1. triclinic CaGe2O5 (space group P-1, triclinic): r2SCAN for the defects, against the other code's G0W0 band edges p-type doping limit above G0W0's valence-band top 1.79 eV, n-type doping limit below G0W0's conduction-band bottom 0.39 eV
2. tetragonal TmPd15In4 (space group P4/mmm, tetragonal), neutral missing In atom (v_In), In-rich conditions: r2SCAN defect formation energy 3.5 eV
3. MnNiBi (space group F-43m): r2SCAN net moment 1.4 μB/atom
4. orthorhombic CaGa2S4 (space group Cccm, orthorhombic), (011) facet: r2SCAN+rVV10 surface energy 0.4 J/m2
5. tetragonal Ag2BeSiS4 (space group I-4, tetragonal), (112) facet: HSE06, as a correction to r2SCAN+rVV10 (remark: from the mean of two faces 0.5 eV apart; a learned potential puts a cut that couldn't be used 0.10 J/m² lower) ionisation energy by HSE06 at the most stable face 6.82 eV, electron affinity by HSE06 3.39 eV
6. arsenopyrite-type RuSbS: HSE06 scattering efficiency of the strongest Raman line above 50 cm⁻¹ in HSE06 3881.4 10⁻⁹ per cm and steradian, scattering efficiency of all the Raman lines above 50 cm⁻¹, longitudinal ones aside, in HSE06 15841.1 10⁻⁹ per cm and steradian, share of the strongest Raman line in the spectrum's area, in HSE06 25 %, highest vibration at Γ, without the longitudinal shift, in HSE06 429 cm⁻¹
7. orthorhombic Ba3Ca4Sn4 (space group Immm, orthorhombic): r2SCAN+rVV10 energy of formation -0.8 eV/atom
8. tetragonal Zr2PdSb3 (space group P-4m2, tetragonal), (001) facet: RPBE adsorption energy of H by RPBE 0.07 eV, adsorption energy of S by RPBE -0.65 eV, adsorption energy of H less that of S by RPBE 0.72 eV
9. L12 ScAl3 (space group Pm-3m, cubic), (221) facet: r2SCAN+rVV10 surface energy 1.7 J/m2
10. Cu2MgSnSe4 (space group I-4), (101) surface: r2SCAN surface energy 0.4 J/m2
11. orthorhombic YAsS (space group Pnma, orthorhombic), neutral missing As atom (v_As): r2SCAN+rVV10 change of the net moment by a vacancy 0.00 μB
12. tetragonal LiPdPb4 (space group I4/mcm, tetragonal): r2SCAN+rVV10 energy of formation -0.2 eV/atom
13. delafossite CuAlO2 (space group R-3m, rhombohedral), (01-12) facet: r2SCAN adsorption energy of H2O on a metal or metalloid ion -0.82 eV, adsorption energy of NH3 on a metal or metalloid ion -1.04 eV, adsorption energy of H2O on a metal or metalloid ion less that of NH3 0.23 eV
14. monoclinic Ta5C4 (space group C2/m, monoclinic), (31-2) facet, slab: large: r2SCAN adsorption energy of H by r2SCAN -0.49 eV, adsorption energy of Cl by r2SCAN -1.84 eV, adsorption energy of H less that of Cl by r2SCAN 1.35 eV
15. rhombohedral Zn16MnHf15O48 (space group R3, rhombohedral): r2SCAN (remark: the magnetic order is undecided) net moment 0.0 μB/atom
16. orthorhombic ZrGeTe3 (space group Pnma, orthorhombic): r2SCAN density 5.41 g/cm³, energy above competing phases 44 meV/atom, cohesive energy 3.91 eV/atom
17. monoclinic LiCa3Sn3 (space group C2/m, monoclinic): r2SCAN+rVV10 elongation of the equilibrium shape 1.06, flatness of the equilibrium shape 1.102, share of the equilibrium shape on its main form of face 16 %, mean surface energy of the equilibrium shape 0.80 J/m², formation energy of a 5 nm particle -0.544 eV per atom, sphericity of the equilibrium shape 0.94
18. tetragonal RhIn2 (space group P4/mmm, tetragonal): r2SCAN shear modulus 48 GPa, Young's modulus 126 GPa
19. triclinic Hf2MoO6 (space group P-1, triclinic): r2SCAN+U volume 11 Å³/atom
20. orthorhombic SrSCl (space group Immm, orthorhombic): r2SCAN+U, at the ground state's structure estimated depth of Ce³⁺'s 5d level below the conduction band 0.52 eV
21. trigonal Ti2V4O9 (space group P-3c1, trigonal), element: V: r2SCAN+U+V mean U by linear response in r2SCAN 6.23 eV, mean V to the ligands by linear response in r2SCAN 1.21 eV
22. rhombohedral Cu3Mn3Te8 (space group R-3m, rhombohedral): r2SCAN largest atomic moment 3.84 μB, magnetisation 0.34 T, size of the spin polarisation at Fermi level 21 %, lead of parallel spins over the best other order 36 meV per magnetic atom
23. orthorhombic AgIn32As7P24 (space group Cmm2, orthorhombic), (010) facet: r2SCAN+rVV10 surface energy 0.8 J/m2
24. MnVTe3 (space group R-3): r2SCAN+rVV10 volume 26 Å³/atom